Compound; Space group; System; Theory; Remark; Result
Al2WO6; P-31m, no. 162; -3.6% biaxial strain in the (0001) plane; DFT-PBEsol; -; "elastic strain energy 38.05 meV atom⁻¹; mean biaxial stress (tension positive) -18.90 GPa"
Ba2ScBiO6; R-3, no. 148; -2% biaxial strain in the (0001) plane; SevenNet-0 (machine-learned potential); -; "elastic strain energy 8.881 meV atom⁻¹; mean biaxial stress (tension positive) -4.773 GPa"
Ag2CdSiSe4; I-42m, no. 121; +1% uniaxial strain along [001]; DFT-r2SCAN; -; "elastic strain energy 0.246 meV atom⁻¹; applied uniaxial stress (σ > 0 for tension) 0.310 GPa"
MgZn3O4; I-42m; +1% uniaxial strain along [100]; DFT-PBEsol; -; "elastic strain energy 0.159 meV atom⁻¹; applied uniaxial stress (σ > 0 for tension) 0.569 GPa"
CuAlTe2; R3m, no. 160; +1.5% uniaxial strain along [1-100]; DFT-HSE06; -; "elastic strain energy 1.298 meV atom⁻¹; applied uniaxial stress (σ > 0 for tension) 0.989 GPa"
MgAl2O4 spinel; -; -4.5% uniaxial strain along [111], other dimensions held; DFT-PBEsol; -; "elastic strain energy 24.80 meV atom⁻¹; applied uniaxial stress (σ > 0 for tension) -18.52 GPa"
PbSn; R-3m, no. 166; -2% uniaxial strain along [1-100]; PET-OMat-S (machine-learned potential); -; "elastic strain energy 1.521 meV atom⁻¹; applied uniaxial stress (σ > 0 for tension) -0.634 GPa"
LiBeAs; P4/nmm, no. 129; -1.5% biaxial strain in the (100) plane; DFT-PBEsol; -; "elastic strain energy 3.235 meV atom⁻¹; mean biaxial stress (tension positive) -2.368 GPa"
stannite Cu2HgGeS4; I-42m; -1% biaxial strain in the (110) plane; DFT-r2SCAN; -; "elastic strain energy 1.689 meV atom⁻¹; mean biaxial stress (tension positive) -1.373 GPa"
In4GaAsSb4; Imm2; -2.4% biaxial strain in the (001) plane; optPBE-vdW; -; "elastic strain energy 7.397 meV atom⁻¹; mean biaxial stress (tension positive) -1.454 GPa"
Li3SbS4; P-43m, no. 215; +1% biaxial strain in the (001) plane; DFT-r2SCAN; -; "elastic strain energy 0.539 meV atom⁻¹; mean biaxial stress (tension positive) 0.392 GPa"
Ca2SSe; R-3m, no. 166; +0.75% biaxial strain in the (0001) plane; DFT-PBEsol; -; "elastic strain energy 0.785 meV atom⁻¹; mean biaxial stress (tension positive) 0.775 GPa"
CsKNaSb; P-3m1; -3% uniaxial strain along [11-20]; DFT-PBEsol; -; "elastic strain energy 2.881 meV atom⁻¹; applied uniaxial stress (σ > 0 for tension) -0.777 GPa"
Ag2ZnSnS4; I-42m; +0.5% biaxial strain in the (001) plane; BEEF-vdW; -; "elastic strain energy 0.164 meV atom⁻¹; mean biaxial stress (tension positive) 0.262 GPa"
1T-PtTe2; -; +0.5% uniaxial strain along [11-20]; PET-OMat-S (machine-learned potential); -; "elastic strain energy 0.220 meV atom⁻¹; applied uniaxial stress (σ > 0 for tension) 0.515 GPa"
AlSb; F-43m; +2.4% biaxial strain in the (110) plane, other dimensions held; PET-OMat-S (machine-learned potential); -; "elastic strain energy 12.36 meV atom⁻¹; mean biaxial stress (tension positive) 2.572 GPa"
GaAlN2; R3m, no. 160; +2% biaxial strain in the (0001) plane, other dimensions held; DFT-PBEsol; -; "elastic strain energy 12.81 meV atom⁻¹; mean biaxial stress (tension positive) 9.181 GPa"
KHBr2; R-3m, no. 166; -2.4% uniaxial strain along [1-100]; DFT-PBEsol; -; "elastic strain energy 0.232 meV atom⁻¹; applied uniaxial stress (σ > 0 for tension) -0.079 GPa"
Ta2PtPd; Cmmm, no. 65; +1.5% biaxial strain in the (001) plane, other dimensions held; HSEsol; doubtful; elastic strain energy 13.59 meV atom⁻¹
Mg4STe3; Cm, no. 8; +2% biaxial strain in the (001) plane; rMS-RPBEl; -; "elastic strain energy 3.829 meV atom⁻¹; mean biaxial stress (tension positive) 0.972 GPa"
ferroelectric orthorhombic HfO2; -; +1% uniaxial strain along [100], other dimensions held; DFT-r2SCAN; -; "elastic strain energy 1.304 meV atom⁻¹; applied uniaxial stress (σ > 0 for tension) 3.663 GPa"
LaBN2; R-3m, no. 166; -2.25% biaxial strain in the (10-10) plane, other dimensions held; PET-MAD-S 1.6 (machine-learned potential); -; "elastic strain energy 13.42 meV atom⁻¹; mean biaxial stress (tension positive) -6.085 GPa"
LaCu2BiO2Se2; P4mm, no. 99; +1.5% biaxial strain in the (100) plane; rMS-RPBEl; doubtful: the cell may not be fully relaxed; "elastic strain energy 3.126 meV atom⁻¹; mean biaxial stress (tension positive) 1.992 GPa"
Ag2Ga2S3Te; C2; +1.5% biaxial strain in the (010) plane; DFT-PBEsol; -; "elastic strain energy 1.998 meV atom⁻¹; mean biaxial stress (tension positive) 0.926 GPa"